| formula | symmetry | theory | result |
|---|---|---|---|
| Li2Ba4Cd3P6 | Cmcm | r2SCAN+rVV10 | avg. Bader charge (Li) 0.87 e; avg. Bader charge (Ba) 1.31 e; avg. Bader charge (Cd) 0.43 e; avg. Bader charge (P) -1.38 e |
| K2TlTaO4 | Fmm2 | r2SCAN | r2SCAN gap without SOC 3.33 eV |
| Ru3Rh2Pt | C2/m | r2SCAN | ΔHf 0.0 eV atom⁻¹ |
| La2IrPtZn | P4/nmm | r2SCAN | reflectance at 450 nm 50 %; reflectance at 550 nm 50 %; reflectance at 633 nm 56 %; reflectance at 650 nm 56 % |
| ScMgZn2 | P63/mmc | r2SCAN | small-sphere absorption in water over the 400–700 nm range 16 μm²/μm³; small-sphere absorption in water over the 700–1350 nm range 5.2 μm²/μm³ |
| orthorhombic Cu3MnSe2S2 | Cmm2 | r2SCAN | TN 45 K; MFA critical temperature Tc 78 K; asymptotic Curie temperature 39 K; total magnon bandwidth W_mag 47 meV; maximum spin wave speed c_max 7.3 km/s; spin-wave velocity along the slowest direction 3.9 km/s |
| tetragonal Mn2FeZnN | P4/mmm | r2SCAN | 3d-projected electron count per Mn site in the occupied bands 5.7; barycentre of the filled part of the Mn 3d band referenced to the Fermi energy -3.07 eV; 3d-projected electron count per Fe site in the occupied bands 6.7; barycentre of the filled part of the Fe 3d band referenced to the Fermi energy -2.84 eV; 3d-projected electron count per Zn site in the occupied bands 10; barycentre of the filled part of the Zn 3d band referenced to the Fermi energy -7.63 eV |
| LiBaGaAs2 | C2/m | r2SCAN shifted to the HSE06 gap | theoretical onset energy in excess of the band gap Eg 0.17 eV; direct absorption onset at α = 10 μm⁻¹ 2.27 eV; direct-transition absorption coefficient α(589 nm) 9.1 per μm; limiting efficiency of a 0.5-micrometre-thick solar cell based on the direct absorption spectrum 24.8 % |
| cubic Ba3Cu4Al4 | I-43m | r2SCAN | ε2^inter(0.5 eV) 47; ε2^inter(0.75 eV) 51; ε2^inter(1 eV) 39; ε2^inter(1.25 eV) 35; ε2^inter(1.5 eV) 21; ε2^inter(2 eV) 16 |
| trigonal LiCaBiCl6 | P-31c | r2SCAN+rVV10 | average Bader volume of Li 4.0 Å^3; average Bader volume of Ca 12.9 Å^3; average Bader volume of Bi 20.2 Å^3; average Bader volume of Cl 32.3 Å^3 |
| monoclinic La5Pt2Ge5 | C2/m | r2SCAN | B0 72 GPa |
| CrMnCuAu | I-4m2 | r2SCAN | avg. Bader charge (Cr) 0.71 e; avg. Bader charge (Mn) 0.62 e; avg. Bader charge (Cu) -0.17 e; avg. Bader charge (Au) -1.15 e |
| tetragonal GdCoSi | P4/nmm | r2SCAN | largest local spin moment inside an integration sphere 7.21 μB |
| MgAuZn | P-62m | r2SCAN | width of the hyperbolic region 0.00 eV; mean imaginary part of the interband dielectric function from 800 to 2500 nm 74 |
| HfFePd6 | P4/mmm | r2SCAN | V/N 15 Å³/atom |
| Ta3MnFe2 | Cmmm | r2SCAN | abs(m_spin) on Ta (SOC) 0.17 μB; total spin moment (SOC included) 1.97 μB per formula unit |